Calculated properties

- reaction of Si(CH3)3(NHSiF3) with HF in water to give Si(CH3)3(NH2) and SiF4, 1 M undissociated species in pure water, implicit solvent only: DLPNO-CCSD(T)/CBS//B3LYP-D4 plus ωB97M-V/SMD solvation (remark: checked against only a few measurements; the continuum hydrates HF too weakly) ΔG at 25 °C -35.7 kJ/mol
- anatase (titanium dioxide), point defect Cr_Ti, charge 0, spin 1, about C2v symmetry, nucleus: O with 2 Ti at 1.90 to 1.96 Å and 1 Cr at 1.95 Å, 1.95 Å from the atom with the most spin, mean of 2 alike: HSE06 ¹⁷O Fermi contact term 2.33 MHz, anisotropic ¹⁷O hyperfine coupling constant b (A∥ = a + 2b) 1.69 MHz, ¹⁷O quadrupole coupling constant -2.56 MHz, asymmetry parameter of the electric-field-gradient (EFG) tensor 0.38, net unpaired spin inside the atomic Voronoi polyhedron 0.025 electrons, l = 0 projected spin population in the atom's PAW sphere -0.001 electrons
- Si(CH3)4 + CH3OH → Si(CH3)3(OCH3) + CH4 (gas-phase protonolysis): ωB97M-V//ωB97X-D3(BJ) enthalpy change from reactants to products at 298 K -109.0 kJ/mol, Gibbs free energy of the products relative to the reactants at 100 °C and 1 bar -107.8 kJ/mol, Gibbs free energy of the products relative to the reactants at 200 °C and 1 bar -106.8 kJ/mol, Gibbs free energy of the products relative to the reactants at 300 °C and 1 bar -105.7 kJ/mol, Gibbs free energy of the products relative to the reactants at 400 °C and 1 bar -104.4 kJ/mol
- conversion of adsorbed CH3C(O)2CHC(CH3)O and adsorbed oxygen into adsorbed CH3C(O)2CHC(CH2)O and adsorbed OH on Ir(100): harmonic transition-state theory on optB88-vdW//rev-vdW-DF2 (remark: the same calculation in rev-vdW-DF2 missed its lab check on barriers) log10 of the site-normalized forward rate constant in s⁻¹ at unit coverages, 200 °C 5.2, log10 of the site-normalized forward rate constant in s⁻¹ at unit coverages, 300 °C 6.6, log10 of the site-normalized forward rate constant in s⁻¹ at unit coverages, 400 °C 7.6, log10 of the backward rate constant in site⁻¹ s⁻¹ at 300 °C and unit coverages 1.0
- added Ir atom in a-MgAl2O4, q = -1, ensemble mean over amorphous models, lowest-energy site in each: r2SCAN (remark: a learned potential made the glass) net Bader charge of Ir -1.10 e, total spin moment M_tot 0.0 μ_B
- monoclinic zirconia, point defect Mg_Zr, M_tot = 1 μ_B at q = -1, M_tot = 0 μ_B at q = -2: HISS (remark: one charge is never the lowest (negative U); the host also self-traps holes; from an extrapolated curve; such barriers missed their lab check, and real ones can be far lower) hole capture barrier E_b (classical, CCD, initial charge state q = -2) 0.00 eV
- ZnO (hexagonal, P63mc) with 2.78% Re occupancy on the Zn site (1.2×10²¹ cm⁻³), periodic neutral dopants, r2SCAN lattice of the undoped material, dopant site symmetry 1, SOC not included: LAK on r²SCAN geometries (remark: not checked against measurements; another form is close in energy, and other methods may prefer it) valence-band shift ΔE_v relative to the undoped crystal, aligned at the host cores -0.057 eV, spectral weight retained by the valence band edge 79 %, percentage contribution of rhenium to the valence band maximum (VBM) 1.3 %, exchange splitting of the valence band maximum (minority minus majority spin) 0.023 eV
- MFM capacitor at V = 0 (film: Pca21 ZrO2 (001), both electrodes: Mo (110)), 8 cation planes thick, bcc Mo strained to fit the film, abrupt single-domain model, polarization counted from cubic fluorite, with 1/2 O removed for each outermost cation at its top interface, polarized away from the top interface, at the interface that the polarization points toward: r²SCAN+rVV10 (remark: not checked against measurements; the film reconstructed here) 2D density of O(film)···Mo(electrode) close contacts 12.5 per nm², shortest contact distance between film O and electrode Mo atoms 2.09 Å, average O(film)–Mo(electrode) contact distance 2.18 Å, 2D density of Zr(film)···Mo(electrode) close contacts 27.5 per nm², shortest contact distance between film Zr and electrode Mo atoms 2.79 Å, average Zr(film)–Mo(electrode) contact distance 3.21 Å